Computed values

ordered Ge0.75Si0.25 in P3m1, +1.2% uniaxial strain along [1-100]; PET-OMAD-S (machine-learned potential); strain energy per atom 1.150 meV atom⁻¹; σ_uniaxial (tensile > 0) 1.388 GPa
NbMoSe4 in P-6m2, -0.75% biaxial strain in the (0001) plane; rev-vdW-DF2; cell parameter a 3.351 Å; lattice constant c 12.97 Å; density ρ 6.645 g cm⁻³; mean nearest-neighbour distance 2.567 Å; shortest Nb nearest-neighbour distance 2.587 Å; distance from niobium to the furthest atom in its first coordination sphere 2.587 Å
rhombohedral elemental antimony, -1% uniaxial strain along [11-20]; DFT-PBEsol (remark: doubtful); DOS within ~0.2 eV of EF 0.094 states/eV per atom
CuCrS2 (copper chromium disulfide) in R3m, +2% biaxial strain in the (0001) plane, other dimensions held; DFT-PBEsol (remark: doubtful: the gap is so narrow that the bands may be inverted); electron effective mass 0.64 mₑ
K2WCl6 (dipotassium hexachlorotungstate) in Fm-3m, -1% biaxial strain in the (001) plane; DFT-PBE; computed E_gap 0.00 eV
HfS2, sheet; hybrid DFT (HSE06); computed direct band gap 2.986 eV
Ca4SeTe3 in P-4m2; DFT (r2SCAN); cell volume per atom 37.8 Å³/atom
Pb2SnTiO6 in P4/mmm; DFT-PBEsol; density ρ 8.785 g cm⁻³; mean nearest-neighbour distance 2.139 Å; cell parameter a 5.645 Å; lattice constant c 4.016 Å; average Sn-site bond length (6 nearest neighbors) 2.034 Å
NbGe in Fm-3m; DFT-PBE; DOS within ~0.2 eV of EF 0.734 states/eV per atom; ⟨vF⟩ 4.857 10⁵ m/s; Hill shear modulus 52.20 GPa; Young's modulus (Voigt–Reuss–Hill average) 139.3 GPa; elastic constant C11 331.2 GPa; elastic constant C12 44.65 GPa
ZnSc2SiO6 in I4/m, at 4 GPa; DFT-PBE; computed E_gap 1.95 eV
LaLuO3 (lanthanum lutetium oxide) in P3m1, -1% uniaxial strain along [0001]; DFT-PBEsol; computed E_gap 4.01 eV; vs expt.: unstrained LaLuO3 (perovskite, Pnma): optical gap = 5.6 eV
CeCu3GaAl in P2/m, +2.4% biaxial strain in the (010) plane; DFT (LDA) (remark: doubtful); DOS within ~0.2 eV of EF 1.120 states/eV per atom
Ga4B3P7 in Cm, +1.5% uniaxial strain along [001]; GLLB-SC; hole conductivity effective mass (directional harmonic mean) 0.287 mₑ
Tl2MnF6 in P42/mnm; PBE+U; heat of formation -2.33 eV atom⁻¹
SrPbTi2O6 in Pmm2, +2.4% biaxial strain in the (100) plane; DFT-PBEsol (remark: without LO-TO splitting); ω_max(Γ) 659 cm^-1
Na2Zn3GeAs4 in C222; PET-OMat-S (machine-learned potential) (remark: without LO-TO splitting); ω_max(Γ) 234 cm^-1
In2AlGaO6 in Cm; DFT-PBE (remark: doubtful); hole conductivity effective mass (directional harmonic mean) 3.572 mₑ
TaMoTe4 in Pm; DFT (r2SCAN) (remark: doubtful: it includes the strain energy of another functional's geometry); heat of formation -0.36 eV atom⁻¹
MoSeTe in P-6m2, -2.25% biaxial strain in the (0001) plane; SevenNet-0+D3(BJ) (machine-learned potential); strain energy per atom 13.32 meV atom⁻¹; ⟨σ∥⟩ (tension positive) -4.380 GPa
WSeTe in P-3m1, P-3m1 order with 10% unlike pairs; revTPSS (remark: doubtful: it includes the strain energy of another functional's geometry); energy relative to the P63mc ordering 4.350 meV atom⁻¹
ordered Sn0.25Ge0.75 in P63mc, -1% biaxial strain in the (0001) plane; DFT-PBEsol; cell volume per atom 25.3 Å³/atom
Rb4CuPBr3 in P-6m2, at 2 GPa; DFT-PBEsol; net magnetization 0.02 Bohr magnetons per atom
WSiGe in P3212, +1.5% uniaxial strain along [0001]; DFT (r2SCAN); cell parameter a 4.668 Å; lattice constant c 6.800 Å; density ρ 11.04 g cm⁻³; mean nearest-neighbour distance 2.632 Å; shortest W nearest-neighbour distance 2.634 Å; distance from tungsten to the furthest atom in its first coordination sphere 2.731 Å
hcp zinc metal in P63/mmc, +2% uniaxial strain along [0001]; DFT-PBEsol; DOS within ~0.2 eV of EF 0.186 states/eV per atom; σ_uniaxial (tensile > 0) 2.395 GPa
ScAl3N4 in Pm-3m, at 12 GPa; DFT-PBE (remark: without LO-TO splitting); ω_max(Γ) 737 cm^-1
LiAsSe2 in C2/m, started as P-1; PET-MAD-S 1.6 (machine-learned potential); ΘD (elastic) 213.3 K
Si3GeSn2 in I-4m2; SevenNet-l3i5 (machine-learned potential); min. optical phonon freq. at Γ (imag. as negative) 76.43 cm^-1
HfSSe, 2D slab; DFT (r2SCAN) (remark: doubtful); ionization potential 6.20 eV
HgSiN2 in I-42d, at 2.5 GPa; DFT-PBE; cell parameter a 4.851 Å; lattice constant c 8.352 Å; density ρ 8.676 g cm⁻³; mean nearest-neighbour distance 1.901 Å; minimum distance from Hg to any other atom 2.339 Å
NiSe (nickel monoselenide), 2D slab, +1% biaxial strain in its plane; SevenNet-0 (machine-learned potential); strain energy per atom 0.298 meV atom⁻¹; mean in-plane 2D stress (positive = tensile) 0.141 N/m
ordered Mg0.2Zn0.8S in R3m; MACE-MPA-0 (machine-learned potential); cell volume per atom 20.8 Å³/atom
LuScTa2O8 in P2, -2.25% biaxial strain in the (001) plane; DFT-PBE; computed direct band gap 4.193 eV